Calculated properties

amorphous InGaZnO4, O atom (bonded to 1 In, 1 Ga and 1 Zn at 1.93 to 2.09 Å), melt-quench model no. 2, without defects | r²SCAN (remark: such values missed their lab check; a learned potential made the glass) | ¹⁷O C_Q 3.28 MHz | asymmetry ηQ of the quadrupole coupling tensor 0.54
4-atom Ir cluster on the β-Si3N4(10-10) surface terminated by 4.5 NH2 and 4.5 NH per nm², prior to any reaction with the substrate | PBEsol (remark: the same calculation in r2SCAN+rVV10 missed its lab check; may include a change of the surface itself; an atom lies within the surface; a lower flat form between the capping groups may have been missed; rests on an intact structure that is metastable against reacting with the surface) | energy of the heaped or upright form less the flat-lying form -0.91 eV
amorphous InGaO_x (In/Ga = 1/2), O atom (bonded to 1 In and 2 Ga; 2.88 Å from the defect) at interstitial H (charge -1; as H on metal; nearest metals In at 1.8 Å, Ga at 2.1 Å, Ga at 3.1 Å, Ga at 3.4 Å and Ga at 3.7 Å) | r²SCAN (remark: such values missed their lab check; a learned potential made the glass; usually not the lowest form at this charge) | ¹⁷O C_Q 5.48 MHz | asymmetry ηQ of the quadrupole coupling tensor 0.49
gaseous Ge(hmds), name: (bis(trimethylsilyl)amido)germanium | ωB97M-V//ωB97X-D3(BJ) | Ge 4p component of the MO hosting the attached electron after geometry relaxation of the anion 90 % | N 2p component of the MO hosting the attached electron after geometry relaxation of the anion 7 % | √⟨r²⟩ of the excess-electron orbital at the anion's equilibrium structure 2.1 Å
pre-reaction complex of the gas-phase protolysis InCl3 + CH3OH → In(CH3O)Cl2 + HCl, 2S+1 = 1 | PBE0-D3(BJ)//ωB97X-D3(BJ) (remark: not checked against measurements) | enthalpy relative to the separated reactants at 298 K -86.4 kJ mol⁻¹
cluster of 4 molybdenum atoms on the (101) face of α-cristobalite SiO2 bearing 4.9 silicon-bound CH3 groups per square nanometer, most stable configuration found, no reaction with the surface | r²SCAN+rVV10 (remark: this method missed its lab check; rests on an intact structure that is metastable against reacting with the surface) | energy released per atom when isolated adatoms aggregate into the cluster (positive if exothermic) 1.98 eV | E_(N−1) + E1 − EN (adsorbed clusters and isolated adatom) 3.50 eV | fragmentation energy into adsorbed clusters of 2 and 2 atoms 2.72 eV
diamond cubic Si (space group Fd-3m), interstitial Ta | G0W0 from r²SCAN + r²SCAN relaxation energies (remark: a lower state may be missing; spin-orbit coupling matters here, and is left out; less sure for a partly filled d or f shell; a charge may not be stable; not converged with the cell's size; not checked against measurements) | (+1/0) thermodynamic transition level above the valence band edge 0.61 eV; vs measured: Si (Fd-3m): defect level below the conduction band 0.58 eV (for Ta, donor, interstitial)
Al/Co-terminated CoAl(110) with adsorbed Al(CH2CHCH2)I | rev-vdW-DF2 | nearest-neighbour Al_ads–Co_surf distance 2.21 Å | d_min(Al_ads-Al_surf) 2.99 Å | nearest-neighbour C_ads–Co_surf distance 2.07 Å | nearest-neighbour C_ads–Al_surf distance 2.34 Å | nearest-neighbour H_ads–Co_surf distance 1.76 Å | nearest-neighbour I_ads–Co_surf distance 2.72 Å
bare Ir(111) substrate, ordered monolayer of the carboxylic acid C19H38O2 (R-COOH → RCOO* + ½ H2, R = octadecyl), grafting density 4.49 molecules/nm², 2 per simulation cell | rev-vdW-DF2 (remark: not checked against measurements) | Φ_bare 5.79 eV
Si0.5Ge0.5(001)-(2×1) with H background coverage around the reaction site, fully strained to Si (−2.0%), reaction SiH2Cl2(g) → SiH2Cl* + Cl* (dissociative adsorption) at the two atoms of one dimer (bare Si and bare Si), 2.36 nm² surface cell | r²SCAN+rVV10 (remark: this method missed its lab check on barriers; one random arrangement of the alloy) | Ea (relative to the adsorbed state) 0.07 eV | ETS relative to separated reactants -0.32 eV | activation energy for the back reaction 2.06 eV | max(Ej − Ei) over all states i and later states j of the reaction path 0.07 eV
adsorbate-free Mo(110), O atom (bonded to C, and to Mo of the surface) of intact adsorbed RuCpEt(CO)2, at a coverage of 0.89/nm² | PBEsol ΔSCF on r²SCAN+rVV10 geometries (remark: its lab check passed, but had no case like this) | BE(O 1s) relative to the Fermi edge with single-line experimental calibration 531.06 eV
system of two uncharged Kr atoms in free space, lowest-energy state found, zero impact parameter, as a function of c.m. collision energy | scalar-relativistic Hartree-Fock (remark: the same calculation in r2SCAN missed its lab check on noble gases' repulsion below 80 eV) | distance of closest approach r0 at E = 1 eV 2.757 Å | distance of closest approach r0 at E = 3 eV 2.398 Å | distance of closest approach r0 at E = 10 eV 1.989 Å | distance of closest approach r0 at E = 30 eV 1.589 Å | distance of closest approach r0 at E = 100 eV 1.181 Å | distance of closest approach r0 at E = 300 eV 0.878 Å
one adsorbed Cu atom at a B-type step (triangular microfacet) of Cu(111) with an alternating Cu–Sn step edge | transition-state theory on RPBE with r²SCAN+rVV10's prefactor (remark: the same calculation in r2SCAN+rVV10 missed its lab check on barriers; the adatom is metastable, as it's lower once it enters or rearranges the surface; the added element's arrangement is assumed) | periphery-diffusion hopping rate per path along the foot of the step at 25 °C 2.4e+07 s⁻¹ | periphery-diffusion hopping rate per path along the foot of the step at 100 °C 2.5e+08 s⁻¹ | periphery-diffusion hopping rate per path along the foot of the step at 250 °C 3.6e+09 s⁻¹ | periphery-diffusion hopping rate per path along the foot of the step at 400 °C 1.6e+10 s⁻¹
In-Ga-Zn oxide (amorphous, 10:1:1 metal atomic ratio), mean spectrum of 8 random O atoms, pristine, quenched model 3, 1 eV broadening, energies calibrated against the measured ZnO peak | r²SCAN with a full core hole (remark: such values missed their lab check; a learned potential made the glass) | onset energy of the oxygen K-edge NEXAFS spectrum at the 0.25 Mb level 531.51 eV | center of mass of the O K-edge XAS spectrum between 528 and 548 eV 538.39 eV | location of the 1st of 3 maxima in the O K-edge absorption cross-section 533.3 eV | absorption peak position E_peak at the O K edge (peak 2 of 3) 535.7 eV | energy of the 3rd of 3 absorption maxima at the oxygen K edge 538.9 eV
adsorbate-free Ru(0001), band of the up-and-down vibration of H bonded to three Ru (mixed with the in-plane vibration of H bonded to three Ru; one mode per cell) at the reacting site before the step Me* + H* → CH4 (earlier: CH4 dissociates at a bond to H), cell area 1.0 nm² | r²SCAN+rVV10 (remark: such values missed their lab check in r2SCAN+rVV10) | harmonic frequency 1161 cm⁻¹ | ω_harm (D in place of H) 822 cm⁻¹
the gas-phase ion-pair formation e⁻ + Mg(NH2)(NEtMe) → Mg(NH2)⁻ + NEtMe⁺ (rearranged) + e⁻ | CCSD(T)//ωB97X-D3(BJ) (remark: not checked against measurements) | thermochemical reaction threshold ΔE(0 K) 7.19 eV